Task: estimate the ωB97X-D3(BJ) result for gaseous Cu(NEt2)⁺ (doublet, cation of: (diethylamido)copper).
Answer: Cu-N distance 1.894 Å

Q: What does ωB97X-D3(BJ) give for the reactant complex of the gas-phase protolysis Cu(iPr-amd) + HI → CuI + HiPr-amd (singlet; HiPr-amd: N,N'-diisopropylacetamidine, iPr-amd: N,N'-diisopropylacetamidinate)?
A: The Cu-N distance (bond that the reaction breaks) is 1.96 Å, the Cu-N Mayer bond order (bond that the reaction breaks) is 1.09, the H-I distance (bond that the reaction breaks) is 1.88 Å, the H-I Mayer bond order (bond that the reaction breaks) is 0.37, the Cu-I distance (bond that the reaction forms) is 2.45 Å and the Cu-I Mayer bond order (bond that the reaction forms) is 0.80.

Q: What does ωB97X-D3(BJ) give for the transition state of the gas-phase ligand exchange Cu(iPr-amd) + AlH(CH3)2 → CuH + Al(iPr-amd)(CH3)2 (singlet path, step 2 of 2; iPr-amd: N,N'-diisopropylacetamidinate)?
A: The Cu-N distance (bond that the reaction breaks) is 1.94 Å, the Cu-N Mayer bond order (bond that the reaction breaks) is 0.38, the Al-H distance (bond that the reaction breaks) is 3.49 Å, the Al-H Mayer bond order (bond that the reaction breaks) is 0.00, the Cu-H distance (bond that the reaction forms) is 1.51 Å and the Cu-H Mayer bond order (bond that the reaction forms) is 0.95.

Q: What does ωB97X-D3(BJ) give for the reactant complex of the gas-phase protolysis Cu(Me-amd) + HCl → CuCl + HMe-amd (singlet; HMe-amd: N,N'-dimethylacetamidine, Me-amd: N,N'-dimethylacetamidinate)?
A: The Cu-N distance (bond that the reaction breaks) is 2.01 Å, the Cu-N Mayer bond order (bond that the reaction breaks) is 0.88, the H-Cl distance (bond that the reaction breaks) is 1.29 Å, the H-Cl Mayer bond order (bond that the reaction breaks) is 0.94, the Cu-Cl distance (bond that the reaction forms) is 2.23 Å and the Cu-Cl Mayer bond order (bond that the reaction forms) is 0.45.

Q: What does ωB97X-D3(BJ) give for the product complex of the gas-phase silylation Cu(Me-amd) + SiH4 → Cu(SiH3) + HMe-amd (singlet; HMe-amd: N,N'-dimethylacetamidine, Me-amd: N,N'-dimethylacetamidinate)?
A: The Cu-N distance (bond that the reaction breaks) is 1.97 Å, the Cu-N Mayer bond order (bond that the reaction breaks) is 0.50, the H-Si distance (bond that the reaction breaks) is 6.19 Å, the H-Si Mayer bond order (bond that the reaction breaks) is 0.00, the Cu-Si distance (bond that the reaction forms) is 2.27 Å and the Cu-Si Mayer bond order (bond that the reaction forms) is 0.99.

Task: estimate the ωB97X-D3(BJ) result for the transition state of the gas-phase ligand exchange Cu(iPr-amd) + SiH2Cl2 → CuCl + SiH2ClN(C(CH3)(NCH(CH3)2))(CH(CH3)2) (singlet path; iPr-amd: N,N'-diisopropylacetamidinate).
Answer: Cu-N distance (breaking bond) 1.89 Å, Cu-N Mayer bond order (breaking bond) 0.72, Si-Cl distance (breaking bond) 2.04 Å, Si-Cl Mayer bond order (breaking bond) 1.18, Cu-Cl distance (forming bond) 3.13 Å and Cu-Cl Mayer bond order (forming bond) 0.03

Q: What does ωB97X-D3(BJ) give for the transition state of the gas-phase ligand exchange Cu(dmap)2 + BH3 → CuH(dmap) + BH2OCH(CH2N(CH3)2)(CH3) (doublet path, step 1 of 2; dmap: 1-dimethylamino-2-propoxide)?
A: The Cu-N distance (bond that the reaction breaks) is 2.08 Å, the Cu-N Mayer bond order (bond that the reaction breaks) is 0.68, the B-H distance (bond that the reaction breaks) is 1.29 Å, the B-H Mayer bond order (bond that the reaction breaks) is 0.74, the Cu-H distance (bond that the reaction forms) is 1.86 Å and the Cu-H Mayer bond order (bond that the reaction forms) is 0.28.

Q: What does ωB97X-D3(BJ) give for the product complex of the gas-phase ligand exchange Cu(iPr-amd) + Zn(C2H5)2 → Cu(C2H5) + Zn(iPr-amd)(C2H5) (singlet; iPr-amd: N,N'-diisopropylacetamidinate)?
A: The Cu-N distance (bond that the reaction breaks) is 1.91 Å, the Cu-N Mayer bond order (bond that the reaction breaks) is 0.59, the Zn-C distance (bond that the reaction breaks) is 2.49 Å, the Zn-C Mayer bond order (bond that the reaction breaks) is 0.25, the Cu-C distance (bond that the reaction forms) is 1.95 Å and the Cu-C Mayer bond order (bond that the reaction forms) is 0.81.

Q: What does PBE0-D3(BJ) give for gaseous Cu(nacnac)2 (nacnac: N,N'-dimethyl-2,4-pentanediiminato)?
A: The Cu-N distance (centre to ligand) is 1.953 Å, the intrinsic atomic orbital charge on the central Cu is 1.20 e and the Bader charge on the central Cu is 1.07 e.

Q: What does ωB97X-D3(BJ) give for the product complex of the gas-phase protolysis Cu(iPr-amd) + HCl → CuCl + HiPr-amd (singlet; HiPr-amd: N,N'-diisopropylacetamidine, iPr-amd: N,N'-diisopropylacetamidinate)?
A: The Cu-N distance (bond that the reaction breaks) is 1.93 Å, the Cu-N Mayer bond order (bond that the reaction breaks) is 0.57, the H-Cl distance (bond that the reaction breaks) is 5.91 Å, the H-Cl Mayer bond order (bond that the reaction breaks) is 0.00, the Cu-Cl distance (bond that the reaction forms) is 2.11 Å and the Cu-Cl Mayer bond order (bond that the reaction forms) is 0.94.

Q: What does PBE0-D3(BJ) give for gaseous Cu(NEtMe)?
A: The Cu-N distance (centre to ligand) is 1.815 Å, the intrinsic atomic orbital charge on the central Cu is 0.46 e and the Bader charge on the central Cu is 0.42 e.

Q: What does ωB97X-D3(BJ) give for the product complex of the gas-phase silylation Cu(iPr-amd) + SiH4 → Cu(SiH3) + HiPr-amd (singlet; HiPr-amd: N,N'-diisopropylacetamidine, iPr-amd: N,N'-diisopropylacetamidinate)?
A: The Cu-N distance (bond that the reaction breaks) is 1.98 Å, the Cu-N Mayer bond order (bond that the reaction breaks) is 0.48, the H-Si distance (bond that the reaction breaks) is 6.13 Å, the H-Si Mayer bond order (bond that the reaction breaks) is 0.00, the Cu-Si distance (bond that the reaction forms) is 2.27 Å and the Cu-Si Mayer bond order (bond that the reaction forms) is 0.98.